1. germanane (GeH) (#164), isolated sheet, 1 monolayer: LDA ionization energy 5.0 eV
2. S₄SnTi (#12), isolated sheet, 1 monolayer: PBE+D3(BJ) ionization energy 6.3 eV
3. GaInSe₂ (#160), isolated sheet, thickness of 2 layers: PBE+D3 (remark: doubtful) ionization energy 5.4 eV
4. wurtzite MgTe, (112̄0) surface, 6.9 Å thin film: PBE ionization energy 5.8 eV
5. Janus PtSSe, isolated sheet, 1 monolayer: PBE+D3(BJ) (remark: doubtful) ionization energy 6.3 eV
6. scrutinyite-type O₂Sn, (001) surface, 10.5 Å thin film: HSE06@PBE ionization energy 8.6 eV [observed: O2Sn (P42/mnm): ionisation energy = 8.6 eV]
7. Al₂Ga₃N₆Sc (#157), (101̄0) surface, 4.9 Å thin film: PBE ionization energy 5.7 eV
8. As₄Ga₅P (#160), (112̄0) surface, 4.0 Å thin film: PBE ionization energy 5.3 eV